Simulation summary

* α-alumina in #167, Zr on the Al site paired with C on the O site, charge 0, spin 1/2, about C1 symmetry, nucleus: O with 4 Al at 1.86 to 1.97 Å, 2.63 Å from the atom with the most spin: HSE06 principal ¹⁷O hyperfine value (smallest in size) -17.8 MHz, principal ¹⁷O hyperfine value (middle in size) -17.9 MHz, principal ¹⁷O hyperfine value (largest in size) -33.6 MHz, core-polarization part of the isotropic ¹⁷O hyperfine coupling 3.78 MHz
* anatase titanium dioxide, Co on the Ti site, charge +2, spin 3/2, about C1 symmetry, nucleus: O with 1 Co at 1.78 Å and 2 Ti at 2.20 to 2.38 Å, 1.78 Å from the atom with the most spin: HSE06 (remark: a lower, rearranged state exists) principal ¹⁷O hyperfine value (smallest in size) 14.7 MHz, principal ¹⁷O hyperfine value (middle in size) 23.3 MHz, principal ¹⁷O hyperfine value (largest in size) -103 MHz, core-polarization part of the isotropic ¹⁷O hyperfine coupling 39.4 MHz
* HZO (HfZrO$_{4}$) in #7, Ta on the Hf site paired with La on the Hf site, polar orthorhombic phase, Hf and Zr in alternate (001) planes, charge -1, spin 1/2, about C1 symmetry, nucleus: O with 1 Ta at 1.97 Å, 1 Zr at 2.08 Å and 1 La at 2.40 Å, 1.97 Å from the atom with the most spin: HSE06 principal ¹⁷O hyperfine value (smallest in size) -6.05 MHz, principal ¹⁷O hyperfine value (middle in size) 7.41 MHz, principal ¹⁷O hyperfine value (largest in size) 9.89 MHz, core-polarization part of the isotropic ¹⁷O hyperfine coupling 1.56 MHz
* monoclinic zirconia, Ta on the Zr site paired with Cl on the O site, charge 0, spin 1, on the O site with 3 Zr at a mean 2.09 Å, about C1 symmetry, nucleus: O with 3 Zr at 2.15 to 2.21 Å and 1 Ta at 2.16 Å, 2.16 Å from the atom with the most spin: HSE06 principal ¹⁷O hyperfine value (smallest in size) -0.89 MHz, principal ¹⁷O hyperfine value (middle in size) 4.64 MHz, principal ¹⁷O hyperfine value (largest in size) -4.82 MHz, core-polarization part of the isotropic ¹⁷O hyperfine coupling 2.01 MHz
* monoclinic hafnium oxide, Ta on the Hf site paired with Lu on the Hf site, charge -1, spin 1/2, about C1 symmetry, nucleus: O with 3 Hf at 2.11 to 2.27 Å and 1 Ta at 2.20 Å, 2.2 Å from the atom with the most spin: HSE06 principal ¹⁷O hyperfine value (smallest in size) 3.49 MHz, principal ¹⁷O hyperfine value (middle in size) 5.37 MHz, principal ¹⁷O hyperfine value (largest in size) -7.46 MHz, core-polarization part of the isotropic ¹⁷O hyperfine coupling 1.62 MHz
* alpha-quartz silica, S on the O site paired with Al on the Si site, charge +2, spin 1/2, about C1 symmetry, nucleus: O with 2 Si at 1.62 to 1.63 Å, 2.85 Å from the atom with the most spin: HSE06 principal ¹⁷O hyperfine value (smallest in size) -8.50 MHz, principal ¹⁷O hyperfine value (middle in size) -8.58 MHz, principal ¹⁷O hyperfine value (largest in size) -21.4 MHz, core-polarization part of the isotropic ¹⁷O hyperfine coupling 3.14 MHz
* zircon-type hafnium silicate, Si-on-Hf antisite defect paired with P on the Si site, charge 0, spin 1/2, about C1 symmetry, nucleus: O with 1 Si at 1.62 Å and 1 Hf at 2.18 Å, 2.3 Å from the atom with the most spin: HSE06 principal ¹⁷O hyperfine value (smallest in size) -104 MHz, principal ¹⁷O hyperfine value (middle in size) -104 MHz, principal ¹⁷O hyperfine value (largest in size) -132 MHz, core-polarization part of the isotropic ¹⁷O hyperfine coupling 5.75 MHz
* beta-gallium oxide in #12, Zn on the Ga site paired with In on the Ga site, charge 0, spin 1/2, on the Ga site with 4 O at a mean 1.84 Å and the Ga site with 6 O at a mean 2.00 Å, about Cs symmetry, nucleus: O with 3 Ga at 1.84 to 1.92 Å, 2.78 Å from the atom with the most spin, mean of 2 alike: HSE06 principal ¹⁷O hyperfine value (smallest in size) 1.36 MHz, principal ¹⁷O hyperfine value (middle in size) 1.42 MHz, principal ¹⁷O hyperfine value (largest in size) -10.4 MHz, core-polarization part of the isotropic ¹⁷O hyperfine coupling 2.97 MHz
* MgO in Fm-3m, Zr on Mg's site, charge +1, spin 1/2, about D4h symmetry, nucleus: O with 6 Mg at 2.07 to 2.11 Å, 4.71 Å from the atom with the most spin, mean of 8 alike: HSE06 principal ¹⁷O hyperfine value (smallest in size) -0.84 MHz, principal ¹⁷O hyperfine value (middle in size) -0.87 MHz, principal ¹⁷O hyperfine value (largest in size) -1.48 MHz, core-polarization part of the isotropic ¹⁷O hyperfine coupling 0.07 MHz
* antiferrodistortive strontium titanate, Os on the Ti site, charge +2, spin 1, about C1 symmetry, nucleus: O with 1 Os at 1.93 Å, 1 Ti at 2.06 Å and 2 Sr at 2.74 to 2.77 Å, 1.93 Å from the atom with the most spin: HSE06 (remark: some of the distortion may be the host's own) principal ¹⁷O hyperfine value (smallest in size) 8.72 MHz, principal ¹⁷O hyperfine value (middle in size) -10.8 MHz, principal ¹⁷O hyperfine value (largest in size) -12.1 MHz, core-polarization part of the isotropic ¹⁷O hyperfine coupling 9.93 MHz